Simulation summary

We ran rev-vdW-DF2//r2SCAN+rVV10 on the reaction O-H* + TiBr4 → O-TiBr3* + HBr on a-SiO2 (4.1 OH/nm²) (1.45 nm² cell) (remark: r2SCAN+rVV10 missed its lab check on barriers; a higher saddle may lie on the way; a lower path may exist; one patch of a glass that a learned potential made; the adsorbed and transition states count from slightly different forms of the surface; the slab has a lower form) and found that its transition-state energy relative to the adsorbed state is 0.49 eV.
We ran r2SCAN meta-GGA on an O atom (bonded to 1 Ga and 2 Zn; 2.67 Å from the defect) at interstitial H (charge -1; as a hydroxyl; nearest metals Ga at 2.2 Å, Zn at 2.4 Å, In at 2.7 Å, Ga at 2.8 Å and Zn at 2.9 Å) in low-density amorphous structure of InGaZnO4 at 5.53 grams per cubic centimetre (remark: such values missed their lab check; a learned potential made the glass; metals trap two of the electrons, and in HSE06 such forms are almost never as stable as charge +1; includes a lasting rearrangement of the glass) and found that its ¹⁷O quadrupole coupling C_Q (eQV_zz/h) is 4.37 MHz and its electric field gradient asymmetry parameter is 0.31.
We ran r2SCAN meta-GGA on rock salt GaN with Ca on 25% of the cation sites and Zr on 25% of the cation sites (stress-free, one quasi-random Ga24Ca12Zr12N48 cell) (remark: the same calculation in r2SCAN+rVV10 missed its lab check) and found that its energy relative to the wurtzite-type (B4) structure is 173.7 meV per formula unit.
When the reaction Ru(CH2CHCHCH2)* + O* → Ru* + CH2CHCHCH2O* on Ru(0001) is calculated with harmonic transition-state theory on RPBE//rev-vdW-DF2, the log10 of the forward rate constant in s⁻¹ at 200 °C, per site at unit coverages is -11.1, the log10 of the forward rate constant in s⁻¹ at 300 °C, per site at unit coverages is -6.8, the log10 of the forward rate constant in s⁻¹ at 400 °C, per site at unit coverages is -3.7 and the log10 of the reverse rate constant in s⁻¹ at 300 °C, per site at unit coverages is 2.5.
When B on Si's site next to interstitial O in zinc-blende SiGe in F-43m (an ordered alloy, in its lowest form at each charge) is calculated with r2SCAN meta-GGA (remark: not checked against measurements), the lowest diagonal component of the elastic dipole tensor in its principal axes, for charge state -1 and a Fermi level at the valence band edge (positive if it swells the crystal) is -7.1 eV, the intermediate principal value of the force dipole tensor (elastic dipole, positive for dilation of the crystal) in the -1 charge state, E_F at the valence band top is -7.1 eV and the P_1 in the -1 charge state for E_F = E_v (elastic dipole principal values ordered P_1 ≥ P_2 ≥ P_3, positive for dilatation of the crystal) is 7.1 eV.
We ran r2SCAN meta-GGA on GaAs (F-43m) with Cd on 1.56% of the Ga sites (3.4×10²⁰ cm⁻³) (periodic array of neutral dopants, at the undoped r2SCAN lattice, no spin-orbit coupling) (remark: the same calculation in HSE06 missed its lab check) and found that its computed band-gap change ΔE_g for jellium hole doping of the pure host to the same carrier concentration is 0.003 eV, its optical gap widening in a charged cell of the undoped host with as many holes and a uniform negative background is 0.287 eV, its optical effective mass m*_opt of the dopant-free host with as many holes and a uniform neutralizing background is 0.397 mₑ and its unscreened plasma energy of the pristine host with as many holes and a uniform compensating background charge is 1.09 eV.
We ran r2SCAN meta-GGA on C replacing N next to B replacing Si in beta-Si3N4 (in its lowest form at each charge) (remark: not checked against measurements) and found that its (0/+) charge transition level above the VBM is 0.59 eV, its pressure coefficient of the (+1/0) transition level relative to the valence band maximum is -18 meV/GPa and its pressure derivative of the (+1/0) level depth below the conduction-band minimum is 33 meV/GPa.
When an O atom (neighbours Ga at 1.92 Å (which has 4 O), Ga at 1.98 Å (4 O), Zn at 2.06 Å (4 O), Zn at 2.09 Å (4 O); 1.46 Å from the defect) at an O vacancy (charge +2; the missing O was bonded to 1 In, 1 Ga and 2 Zn; nearest metals Zn at 1.7 Å, Zn at 2.1 Å, Ga at 2.3 Å, In at 2.7 Å and Zn at 3.1 Å) in amorphous In-Ga-Zn oxide (In:Ga:Zn = 1:1:4) is calculated with LAK on r2SCAN geometries (remark: such values missed their lab check; a learned potential made the glass), the ¹⁷O quadrupole coupling C_Q (eQV_zz/h) is 2.08 MHz and the electric field gradient asymmetry parameter is 0.74.